First-principles data

Formula & Space group & Case & Theory & Remark & Result \\
\hline
Sc₂SnO & P6₃/mmc, hexagonal & - & r2SCAN+rVV10 & - & cell volume per atom 16 Å^3/atom \\
YNbN2 & P63/mmc & - & HISS & - & calculated bandgap energy E_g from HISS 0.55 eV; calculated excess of the smallest direct bandgap over the fundamental bandgap at the HISS level 0.43 eV \\
CuHg₂InSe₄(010) surface & Cm, monoclinic & - & r²SCAN & - & surface formation energy 0.2 J/m2 \\
Sc₂TiN₃ & I4/mmm, tetragonal & - & r2SCAN+rVV10 & - & cell volume per atom 11 Å^3/atom \\
Hf4Ir2In5 & P2/m & - & r²SCAN & - & cell volume per atom 21 Å^3/atom \\
YVO4 & I41/amd & element: Li & HSE06 & - & avg. E_bind per interstitial Li atom 1.64 eV; mean lithium intercalation potential 1.64 V; volume expansion upon Li insertion 5.1 %; decomposition energy after filling with lithium (negative if stable) 62 meV atom⁻¹; calculated electronic band gap with the voids filled by Li atoms 3.07 eV \\
CaCu₂In & P6₃/mmc, hexagonal & - & r²SCAN & - & bulk modulus K 47 GPa \\
ZrFe₄Si₂ & Pnnm, orthorhombic & - & r²SCAN & - & formation energy -0.4 eV atom⁻¹ \\
Cu₂InGaSe₄(101) surface & I4̄, tetragonal & - & r²SCAN & - & surface formation energy 0.4 J/m2 \\
Ag₈Al₃ & C2/m, monoclinic & V_Al (q = 0) & r²SCAN & - & change in net magnetic moment per vacancy 0.00 Bohr magnetons \\
mullite-type Bi₂Fe₄O₉(110) surface & - & on: cation & r2SCAN+U & - & E_ads(NH₃) on a metal or metalloid ion -1.52 eV \\
Sr₂SnO₄ & P4₂/ncm, tetragonal & - & HSE06 & - & net magnetic moment μ 0.0 μ_B/atom \\
RbZnScS₃ & Cmcm, orthorhombic & - & HSE06 & - & calculated min. direct gap 3.25 eV \\
CaHfN₂ & R3̄m, rhombohedral & - & mBJ & - & calculated TB-mBJ direct–fundamental bandgap difference ΔE_g 0.71 eV \\
Cu₃VO₄(100) surface & I4̄2m, tetragonal & - & r2SCAN+rVV10 & a learned potential puts a cut that couldn't be used 0.29 J/m² lower; the crystal distorts in a learned potential & depth of the conduction band minimum below the vacuum level in semilocal DFT 5.54 eV; E_vac − E_VBM (semilocal DFT) 5.94 eV \\
Ga₇AlAs₈ & F4̄3m, cubic & Fe_Al & the study of a defect (r2SCAN, against HSE06's band edges) & - & defect formation enthalpy at mid-gap E_F under the growth conditions most favourable to the defect 0.90 eV; defect formation energy at mid-gap on the lowest-energy site under the most favorable growth conditions 0.90 eV \\
Ti₄NbC₃N₂ & R3̄m, rhombohedral & - & r²SCAN & - & formation energy -1.3 eV atom⁻¹ \\
trigonal LiNbO₃ & - & - & r²SCAN & - & STH level depth 2.11 eV; energy gain upon hole self-trapping 0.727 eV \\
K2GeTe4 & P21/c & - & r2SCAN+rVV10 & - & shear modulus G 7 GPa; modulus of elasticity 17 GPa \\
NdIO₅(111) surface & C2/c, monoclinic & - & r²SCAN & - & surface formation energy 0.9 J/m2 \\
Mg₃Al₄Rh(HPO₄)₄(PO₄)₄·8H₂O(010) surface & P1, triclinic & - & r²SCAN & - & surface formation energy 0.8 J/m2 \\
Cd₂Sn₂Sb₃P & C2, monoclinic & - & r2SCANh & - & formation energy -0.1 eV atom⁻¹ \\
NaLaNi & Cmcm, orthorhombic & V_Ni (q = 0) & r²SCAN & - & change in net magnetic moment per vacancy 0.00 Bohr magnetons \\
Mg₂Au₃Ga & P3̄m1, trigonal & - & r²SCAN & - & formation energy -0.4 eV atom⁻¹ \\